Calculated properties

formula; system; theory; remark; result
clean, 2×1-reconstructed (001) face of silicon; "band of the rock of SiH2 bonded to Si (mixed with the wag of SiH2 bonded to Si; one mode per cell) at the reacting site after the step Si2H6(g) → Si2H5* + H* (at the two atoms of one dimer (bare Si and bare Ge)), simulation cell of 2.4 nm²"; PBEsol; the product may have lower forms; ν̃_harm 493 1/cm
α-cristobalite SiO2(101) with 4.9 single silanols per nm²; "band of the bend of OH bonded to Si (the 3rd highest in wavenumber of 3 such; one mode per cell) at the reacting site after the step O-H* + SiMe2(NMe2)2 → O-SiMe2(NMe2)* + HNMe2, 1.6 nm² cell"; r2SCAN+rVV10; "such values missed their lab check in r2SCAN+rVV10; the product may have lower forms"; "ν̃_harm 928 1/cm; harmonic wavenumber with deuterium substituted for hydrogen 673 1/cm"